DFT results

hexagonal Mo2 Te8 V1 W1 (P-6m2), neutral H interstitial defect (H_i), supercell of 36 atoms | rVV10 (remark: doubtful: the moment doesn't fit the electron count, so bands are partly filled on this k-mesh) | theoretical E_gap (HOMO-LUMO): 0.000 eV
monoclinic Ge6 Mo3 Si2 Ta1 (Pm), neutral missing Mo atom (VMo) (next to 7 Ge and 2 Si), pure-element reservoirs, 24-atom supercell | HSE06 (remark: doubtful: it includes the strain energy of another functional's geometry) | defect formation energy: 3.29 eV
Hg3STe2 (Imm2), (100) surface, 4.5 Å film | HSE06 | theoretical smallest direct gap: 2.021 eV
Mg7YZn5 (C2) | PBEsol | density of states N(E) averaged over approximately E_F ± 0.4 eV: 0.332 states/eV per atom